Simulation summary

crystal; system; theory; remark; ¹¹⁵In quadrupole coupling C_Q (eQV_zz/h) [MHz]
a-InGaZnO4 obtained at a quenching rate of 270 K ps⁻¹; "In atom (bonded to 5 O; 3.87 Å from the defect) at an O vacancy holding one H (charge +1; as H on metal; the missing O was bonded to 2 In and 1 Ga; nearest metals Ga at 1.9 Å, In at 2.3 Å, In at 2.6 Å, Zn at 2.8 Å and In at 3.1 Å)"; LAK on r2SCAN geometries; "such values missed their lab check, which had only other elements; a learned potential made the glass"; -107